Al9Zr10C16 (space group #186) by r²SCAN -> density 5.20 g/cm^3, formation energy with respect to competing phases 40 meV per atom, E_coh 6.70 eV atom⁻¹, D(EF) 0.14 per eV per atom
Cu2MgO4 (space group I41/amd), (001) surface by r2SCAN+U -> surface energy γ 0.8 J/m²
ZrGeTe (space group #129) by r²SCAN -> density 6.76 g/cm^3, formation energy with respect to competing phases -49 meV per atom, E_coh 4.84 eV atom⁻¹, D(EF) 0.22 per eV per atom; vs measured: density 7.51 g/cm³ (tetragonal, directly measured, not X-ray)
LiIr3O8 (space group Cmmm) by r²SCAN -> modulus of rigidity 90 GPa, elastic modulus 234 GPa
Bi4Cu3La3 (space group #220) by HSE06 -> computed E_gap 0.5 eV
Zr3Lu4O12 (space group #2) by HSE06 -> computed minimum direct band gap 5.96 eV, computed Eg^SOC 5.82 eV
Sn2Rb6O7 (space group #4), (101) facet by r²SCAN -> valence band maximum below the vacuum level 3.9 eV
BaSrZr2SeS5 (space group P21/m) by r2SCANh -> net magnetization 0.0 μ_B/atom
(C2H6)(CH4)(HCl)2(PBrF2) (space group P1), (21-1) surface by r2SCAN+rVV10 -> surface energy γ 0.1 J/m²
Ga4CoZnO8 (space group #216), temperature: 300 by Boltzmann equation in PET-OMat, on a structure that the potential relaxed and DFT didn't -> relative coherence contribution to the lattice thermal conductivity at room temperature (BTE, machine-learned potential) 4.00 %, relative contribution of four-phonon processes to the scattering of heat-carrying modes at room temperature, from the Boltzmann transport equation with a machine-learned potential 4.0 %, phonon MFP at 50% of cumulative κL at room temperature from the Boltzmann transport equation with an MLIP 113.9 nm, MLIP lattice thermal conductivity in the a direction at room temperature from the phonon BTE 18.36 W/m-K, κph,b (300 K, MLIP + BTE) 18.36 W/m-K, phonon thermal conductivity along the c axis at room temperature from the BTE with an ML potential 18.36 W/m-K
Ti2Y2O5S2 (space group #139), temperature: 300 by Boltzmann equation in PET-MAD, on a structure that the potential relaxed and DFT didn't -> relative coherence contribution to the lattice thermal conductivity at room temperature (BTE, machine-learned potential) 7.37 %, relative contribution of four-phonon processes to the scattering of heat-carrying modes at room temperature, from the Boltzmann transport equation with a machine-learned potential 5.6 %, phonon MFP at 50% of cumulative κL at room temperature from the Boltzmann transport equation with an MLIP 18.0 nm, MLIP lattice thermal conductivity in the a direction at room temperature from the phonon BTE 8.03 W/m-K, κph,b (300 K, MLIP + BTE) 8.03 W/m-K, phonon thermal conductivity along the c axis at room temperature from the BTE with an ML potential 3.07 W/m-K
RuVP (space group #216) by r²SCAN -> volume 15 A^3/atom
AlVS4 (space group I222) by r2SCAN+rVV10 -> bulk modulus K 18 GPa
Al22Cu10Li29Na3 (space group #217) by r²SCAN -> modulus of rigidity 38 GPa, elastic modulus 92 GPa
Fe3Co4Ga (space group R-3m) by r²SCAN -> formation energy -0.2 eV atom⁻¹
Bi2Ga2NaKSb6 (space group #31), (011) facet by r2SCAN+rVV10 (remark: may be polar) -> surface energy γ 0.6 J/m²
Zr2Nb2MoN6 (space group Cmcm), temperature: 300 by r²SCAN -> lattice contribution to the thermal conductivity at room temperature, maximized over direction (Boltzmann equation, r2SCAN functional) 27.91 W/m-K, mean κ_lat at room temperature with no phonon–isotope scattering (r2SCAN phonon BTE) 29.63 W/m-K, r2SCAN BTE 4ph share of heat-carrying phonon scattering at room temperature 3.6 %, Λ at κ_cum/κL = 0.5 (r2SCAN phonon BTE, 300 K) 79.2 nm, κph,a (300 K, r2SCAN BTE) 26.55 W/m-K, component of the lattice thermal conductivity tensor along b at room temperature (DFT-r2SCAN, BTE) 27.91 W/m-K
Ga2In2AsP3 (space group #5) by r²SCAN -> net magnetization 0.0 μ_B/atom
CaO2 (space group C2/c), (10-1) surface by r²SCAN -> valence band maximum below the vacuum level 5.2 eV
Cu4MgLi7Si4 (space group #215) by r²SCAN -> bulk modulus K 76 GPa
La4Nb4W5O27 (space group P-3c1), wavelength: 633, thickness: 10 by r²SCAN -> a* 28, b* 47, C* value in CIELAB colour space 55, solar absorptance of a flat surface 44 %, light transmittance τv of a layer of thickness 10 nm under daylight illumination 88 %, photon-energy span of the hyperbolic band 0.00 eV
orthorhombic MgGeN2, temperature: 300, mass of: Ge, mass: 118.7 by Boltzmann equation in the hybrid HSE06, with Ge's mass set to 118.7 -> average lattice thermal conductivity at room temperature from the Boltzmann transport equation (HSE06, mass of one element changed) 59.08 W/m-K, maximum directional κ_lat at room temperature from the phonon BTE with HSE06 force constants and an artificial mass for one element 62.62 W/m-K, lattice thermal conductivity along the least conductive direction at room temperature (BTE, HSE06, atomic mass of one element changed) 57.07 W/m-K, HSE06 BTE anisotropy factor of κ_lat (max/min over directions) at room temperature with the mass of one atomic species changed 1.10, isotopically pure κ_lat at room temperature (orientational average, phonon BTE, HSE06, mass substitution on one element) 66.67 W/m-K, mean frequency-normalised phonon broadening at room temperature from HSE06 Boltzmann transport with one element's atomic mass artificially changed 0.41 %
CaTiTeO6 (space group P312) by HSE06 -> net magnetization 0.0 μ_B/atom
TiMoC2 (space group R-3m) by r²SCAN -> volume 10 A^3/atom